Computed values

crystal & symmetry & system & theory & remark & result \\
\hline
anatase-type TiO$_2$ with Ti-site co-doping by 1 Zn and 2 Ta per 8 formula units & - & fully optimized lattice, most stable atomic arrangement found & r2SCAN+rVV10 & this method missed its lab check; these methods wrongly put other TiO2 phases below rutile & energy relative to rutile 31.0 meV per formula unit \\
one N atom replacing one O atom in amorphous In-Ga-Zn oxide (In:Ga:Zn atomic ratio 2:1:3) & - & on a threefold O site with Zn (1.85, 2.10 Å) and In (2.15 Å) neighbors in the defect-free host, Fermi energy at the conduction band edge, with respect to ½N$_2$ and ½O$_2$ & r²SCAN & a learned potential made the glass; not checked against measurements, and a related check on crystals missed; a single hole may be bound too weakly; one site in one model & defect formation energy E^f[X^q] for q = 0 4.51 eV \\
the gas-phase ion-pair formation e⁻ + InH3(AsH3) → InH3⁻ + AsH3⁺ + e⁻ & - & - & r2SCAN-D4//ωB97X-D3(BJ) & not checked against measurements & E$_{th}$ (thermochemical, 0 K) 9.39 eV \\
the aqueous cleavage of the Si-O bond of Si(OSi(OH)3)2(OH)-OSi(OH)3 (a cluster model of SiO2) by HF with H3O⁺ & - & 3 further explicit waters, etchant at 1 mol/L, its parts already together, associative path & LC-ωPBE-D3(BJ)/SMD//B3LYP-D4 & this method missed its lab check & overall free-energy barrier ΔG‡ (25 °C, largest climb from the reactants or any earlier minimum) 68.7 kJ/mol; log₁₀(k$_{TST}$/s⁻¹) per bond (25 °C, [preassociated etchant] = 1 M) 0.8 \\
amorphous TiO$_2$ with 4.1 OH/nm² & - & reaction O-H* + butanal → O-(butanal·H)*, 1.46 nm² periodic slab model & r2SCAN+rVV10 & one patch of a glass that a learned potential made & product-state length of the newly formed H–O bond 0.97 Å; product-state length of the newly formed C–O bond 1.42 Å \\
amorphous Al$_2$O$_3$ with 7.2 OH groups/nm² & - & Al atom (bonded to C and 2 Cl, and to O of the surface) of intact adsorbed AlMeCl2, 0.90 nm⁻² coverage & r2SCAN ΔSCF on r2SCAN+rVV10 geometries & its lab check passed, but had no case like this; one small patch, and a learned potential made the glass; the surface is metastable, as it has a lower form; its calibration, in a metal, may not carry over & Al 2p3/2 core-electron binding energy (CEBE) from the adsorbate-free substrate's vacuum level on a scale anchored to one measured line 79.55 eV \\
Rh2Si-terminated MnP-type RhSi(101) / 4 atomic planes of hcp Ru(0001) / Rh2Si-terminated MnP-type RhSi(101) junction & - & listed from the bottom up, matched at 3:12:3 surface cells, strained by up to 2.8%, close-packed rows parallel, the two leads twinned & PBEsol + Landauer transport & the same calculation in r2SCAN missed its lab check on sharp joins of pure metals; an idealized interface; may not be converged; sensitive to the cell, as the crystal has few channels & specific resistance 11.3 fΩ m²; mean electron reflection probability 68.2 %; area-normalised Landauer conductance, G/A 0.06044 ×10¹⁵ S/m² \\
gas-phase protolysis CoCp(CO)2 + HCl → CoCl(CO)2 + CpH & - & - & CCSD(T)//ωB97X-D3(BJ) & the same calculation in ωB97M-V missed its lab check on transition metals' reaction enthalpies & ΔH$_r$(T = 298 K) 118.5 kJ/mol \\
GaN, layered hexagonal, buckling suppressed by constraint, In dopant on 33.3% of cation sites & - & Ga$_{32}$In$_{16}$N$_{48}$ SQS supercell, one configuration, coherent with wurtzite (0001) at -1% biaxial strain & HSE06 on r2SCAN+rVV10 geometries & this method missed its lab check & computed E$_{gap}$ (counting any defect levels) 2.5 eV \\
first transition state in the aqueous cleavage of the Si-N bond of SiH(NH2)2-NHSiH3 (a cluster model of hydrogen-rich nitride or polysilazane) by F⁻ & - & 3 further explicit waters, etchant at 1 mol/L, associative path; at this point: Si-F forms & ωB97M-V/SMD//B3LYP-D4 & - & Wiberg bond order between the central Si and the leaving N 0.76; intrinsic atomic orbital partial charge on the central silicon atom 1.49 e; leaving N atom charge (IAO) -1.19 e; Si-F WBO (bond being formed) 0.13 \\
one Zn atom replacing one Si atom 3.2 Å under the Si-terminated (110) face of Mo$_3$Si & - & - & BEEF-vdW on rescaled rev-vdW-DF2 geometries & the same calculation in rev-vdW-DF2 missed its lab check on pure metals & E$_{sub}$ (Zn replacing Si, solid Zn and Si as references) 1.18 eV \\
reaction Ta((CH3)3CN)(N(CH3)2)3* → Ta(CH3C(CH2)(CH3)N)(N(CH3)2)3* + H* on Si-terminated TaSi2(10-12) & - & - & harmonic transition-state theory on RPBE//rev-vdW-DF2 & the reactant is unbound in this method, so this means little & 200 °C forward rate constant, log10(k/s⁻¹) -11.5; 300 °C forward rate constant, log10(k/s⁻¹) -7.5; 400 °C forward rate constant, log10(k/s⁻¹) -4.7 \\
a-In–Ga–Zn–O with cation ratio In:Ga:Zn = 5:1:6 & - & O atom (bonded to 2 In, 1 Ga and 1 Zn; 2.82 Å from the defect) at an O vacancy holding two H (charge 0; as two H on metals; the missing O was bonded to 1 In and 3 Zn; nearest metals Zn at 1.9 Å, Zn at 1.9 Å, In at 2.1 Å, Zn at 2.2 Å and In at 3.6 Å) & HSE06 on r2SCAN geometries & such values missed their lab check; a learned potential made the glass; the sign means little, as η is near 1 & C_Q(¹⁷O) 2.01 MHz \\
bare Co(0001) & - & reaction Mo(NMe2)4 → Mo(NMe2)3* + NMe2* (Mo(NMe2)4 = tetrakis(dimethylamido)molybdenum), 0.84 nm² cell & rev-vdW-DF2//r2SCAN+rVV10 & r2SCAN+rVV10 missed its lab check on barriers; crowded by its periodic images & activation barrier from the adsorbed state 0.41 eV; transition-state energy referenced to the reactants at infinite separation -2.10 eV \\
copper & Fm-3m & substitutional W-S pair (both on Cu sites), 108-site supercell, pair separation 2.38 Å, lattice-site separation 2.53 Å, 4 common host neighbors & r²SCAN & - & change in relaxation volume upon pair formation -0.2 Å^3; max. displacement of a matrix atom 0.14 Å; Bader charge on W 0.66 e; nearest W–Cu separation 2.57 Å; offset Δr(W) from the lattice site 0.08 Å; Bader charge on S -0.77 e \\
metal-ferroelectric-metal stack of (001)-oriented P4mm BaTiO$_3$ and Au(001) electrodes at zero bias & - & 17 cation planes thick, ending in TiO2, fcc Au strained to fit the film, abrupt single-domain model, planes counted from the interface that the polarization points away from & r2SCAN+rVV10 & not checked against measurements & layer-projected DOS at the Fermi energy, cation layer 1 0.057 per eV per cation; layer-projected DOS at the Fermi energy, cation layer 2 0.0037 per eV per cation; layer-projected DOS at the Fermi energy, cation layer 3 0.018 per eV per cation; layer-projected DOS at the Fermi energy, cation layer 4 0.00045 per eV per cation; layer-projected DOS at the Fermi energy, cation layer 5 0.053 per eV per cation; layer-projected DOS at the Fermi energy, cation layer 6 0.0012 per eV per cation \\
TiSi2 & Fddd & H migration by the interstitial mechanism & r²SCAN & not checked against measurements & classical energy barrier to three-dimensional migration (no ZPE) 0.46 eV; ZPE-corrected migration barrier for 3D diffusion 0.44 eV \\
iridium & Fm-3m & Ti solute–vacancy exchange jump into a neighboring Ir site, 2.72 Å hop along (0, 0.5, 0.5) in fractional coordinates & PBEsol + a wind-force scattering model & the same calculation in r2SCAN missed its lab check; its sign is often wrong in transition metals & K (= Z*$_w$·ρ, j ∥ jump direction, negative along the electron flow) 95 uOhm cm \\
unsupported (110) nanosheet of 12 cation layers taken from cubic rock-salt ZnO (Fm-3m) & - & bare surfaces & r2SCAN+rVV10 & not checked against measurements & effective coordination number in cation layer 1 from the surface, averaged over both faces 3.9; effective coordination number in cation layer 2 from the surface, averaged over both faces 5.8; effective coordination number in cation layer 3 from the surface, averaged over both faces 6.0; effective coordination number in cation layer 4 from the surface, averaged over both faces 6.0; effective coordination number in cation layer 5 from the surface, averaged over both faces 6.0; effective coordination number in cation layer 6 from the surface, averaged over both faces 6.0 \\
gaseous Mo(EtCp)H2 & - & name: (ethylcyclopentadienyl)dihydridomolybdenum & B2GP-PLYP-D3(BJ)//ωB97X-D3(BJ) & - & electronic energy of the S = 1/2 state relative to the S = 3/2 state 0.13 eV \\
BuPO3H2 adsorbed on Si(100)-(2×1), with one OH and one H on each dimer, and every OH on the same side of the row & - & intact molecule, surface coverage 0.42 nm^-2 & HSE06-D3//r2SCAN+rVV10 & not checked against measurements & binding energy to the surface (negative if bound) -1.26 eV \\
H$_2$PO$_4$⁻-induced splitting of Al(OH)$_2$(H$_2$O)-OAl(OH)$_2$(H$_2$O) (Al$_2$O$_3$ model cluster) at its Al–O bond under aqueous conditions & - & 3 extra explicit H2O, [etchant] = 1 M, incoming ligand coordinates to the metal first & ωB97M-V/C-PCM//B3LYP-D4 & this method missed its lab check; the metal has fewer neighbors than in many solids, so may react far more easily than its film; the metal may hold too few waters; ωB97M-V's barriers on metals are below measured ones; forms with a further bridge, which can be much lower, were left out & overall free-energy barrier ΔG‡ (25 °C, largest climb from the reactants or any earlier minimum) 40.3 kJ/mol; log10 of the pseudo-first-order Eyring rate constant per bond in s⁻¹ at 25 °C and 1 mol/L etchant 5.7 \\
fluorine-terminated rutile SnO$_2$(110) at 9.3 F nm⁻² & - & reaction Sn* + 4 F* + 2 SiH4(g) → Sn vacancy + SnH2F2(g) + 2 SiH3F(g) at a top Sn atom (originally bonded to 5 O and 1 F), in-plane supercell area: 1.29 nm2 & rev-vdW-DF2//r2SCAN+rVV10 & r2SCAN+rVV10 missed its lab check on which materials etch; sensitive to the slab's thickness & net reaction energy per atom removed 2.93 eV \\
dissociation of CH$_3$NH$_2$* into CH$_2$NH$_2$* and H* on Si-terminated hexagonal MoSi$_2$(10-11) & - & - & rev-vdW-DF2 & this method missed its lab check & energy barrier for the surface reaction from the adsorbed initial state 1.49 eV; energy of the activated complex relative to the reactant in the gas phase 0.20 eV \\
Ti2AlN & P63/mmc & Si on Al's site & RPBE on r2SCAN geometries & not checked against measurements & Si impurity formation energy, referenced to bulk Si and bulk Al -0.10 eV \\
reaction GeCl(OH)(g) → Ge(OH)(g) + Cl(g) & - & - & PBE0-D3(BJ)//ωB97X-D3(BJ) & not checked against measurements & bond dissociation energy D_0 4.28 eV \\
interstitial H in amorphous In-Ga-Zn oxide (In:Ga:Zn = 1:3:6) & - & 154-atom sample no. 7, Fermi level at the conduction band minimum, against ½H2 & DD-PBE0 & a learned potential made the glass; not checked against measurements & lowest defect formation energy over all sites, charge state +1 -0.12 eV; E$_{form}$ at the most stable site (q = -1, hydride only for q = -1) -0.34 eV \\
the gas-phase dissociative ionization e⁻ + BMe2Cl → BMe2⁺ + Cl + 2 e⁻ & - & - & B2GP-PLYP-D3(BJ)//ωB97X-D3(BJ) & not checked against measurements & E$_{th}$ (thermochemical, 0 K) 11.28 eV \\
CH$_3$/IrSi(011), Si-terminated (axes b < a < c) & - & periodic surface cell of 1.57 square nanometres & RPBE//rev-vdW-DF2 & not checked against measurements; a forced packing, past saturation & mean adsorption energy (per adsorbate, negative for favorable adsorption) at a surface density of 11.4 nm⁻² -1.12 eV; mean adsorption energy (per adsorbate, negative for favorable adsorption) at a surface density of 12.1 nm⁻² -0.96 eV \\
AlN & P63mc & ordered alloy with B on 1 of 2 Al sites, wurtzite structure, neutral AlBN2 cell of symmetry P3m1, B fills whole (0001) planes, in tension along [0001], other stresses relaxed & r²SCAN & - & ε$_{trans}$ (⊥ load, ⊥ [2-1-10]) at ε$_{axial}$ = +1% -0.2 %; ε$_{trans}$ (⊥ load, ⊥ [2-1-10]) at ε$_{axial}$ = +2.5% -0.4 %; ε$_{trans}$ (⊥ load, ⊥ [2-1-10]) at ε$_{axial}$ = +5% -0.7 %; ε$_{trans}$ (⊥ load, ⊥ [2-1-10]) at ε$_{axial}$ = +7.5% -1.0 %; ε$_{trans}$ (⊥ load, ⊥ [2-1-10]) at ε$_{axial}$ = +10% -1.2 %; ε$_{trans}$ (⊥ load, ⊥ [2-1-10]) at ε$_{axial}$ = +12.5% -1.3 % \\
dissociative (e,2e) reaction of gas-phase Sn(O)H leading to neutral SnO and the H⁺ ion & - & - & ωB97M-V//ωB97X-D3(BJ) & not checked against measurements & E$_{th}$ (thermochemical, 0 K) 14.29 eV \\
monoclinic HfO2 & P21/c & Si on Hf's site next to interstitial H, charge +1, C1 symmetry, local vibrational mode: the 4th highest of 6, mainly a stretch of O-Si & r²SCAN & its lab check passed, but had no case like this & harmonic vibrational frequency shift on substituting ³⁰Si for the defect's ²⁸Si -5.0 cm-1; ¹⁶O → ¹⁸O isotope shift of the harmonic frequency for an O atom 1.64 Å from the defect Si atom -31.3 cm-1 \\